First-principles data

At the r²SCAN level, SrFeIrO6 (C2) shows a largest local moment of 3.12 μ_B and a magnetic polarization J of 0.67 T. According to r²SCAN, Gd5Y3O12 (I212121) (remark: the magnetic order is undecided) has a largest local moment of 6.85 μ_B, a magnetic polarization J of 0.26 T and an energy of the lowest non-ferromagnetic order relative to the ferromagnetic state of -4 meV per magnetic atom. At the r2SCAN+U level, Ca8La8Co7MnNb8O48 (P1) shows a largest local moment of 4.16 μ_B, a magnetic polarization J of 0.02 T and an energy of the lowest non-ferromagnetic order relative to the ferromagnetic state of -6 meV per magnetic atom. At the r²SCAN level, Co4Fe3Ga (No. 123) shows a largest local moment of 3.07 μ_B, a magnetic polarization J of 1.90 T, a magnitude of the spin polarization at the Fermi level of 80 % and an energy of the lowest non-ferromagnetic order relative to the ferromagnetic state of 241 meV per magnetic atom. According to r²SCAN, austenitic GaMnNi2 has a largest local moment of 3.65 μ_B, a magnetic polarization J of 1.15 T, a magnitude of the spin polarization at the Fermi level of 57 % and an energy of the lowest non-ferromagnetic order relative to the ferromagnetic state of 40 meV per magnetic atom. Measurements on it find an ordered moment of 3.05 μB (for Mn, 220 K, powder neutron diffraction) and a saturation magnetisation of 0.603 T (Heusler, 290 K). At the HSE level, MgV2O5 (Cmcm) shows a largest local moment of 0.69 μ_B, a magnetic polarization J of 0.00 T and an energy of the lowest non-ferromagnetic order relative to the ferromagnetic state of -7 meV per magnetic atom. At the r2SCAN+U level, Ca8HoCr7F40 (P-1) (remark: 4f moments left out; the magnetic order is undecided) shows a largest local moment of 2.39 μ_B, a magnetic polarization J of 0.04 T and an energy of the lowest non-ferromagnetic order relative to the ferromagnetic state of -1 meV per magnetic atom. According to r²SCAN, AlCo28 (No. 217) has a largest local moment of 1.97 μ_B, a magnetic polarization J of 1.84 T, a magnitude of the spin polarization at the Fermi level of 56 % and an energy of the lowest non-ferromagnetic order relative to the ferromagnetic state of 127 meV per magnetic atom.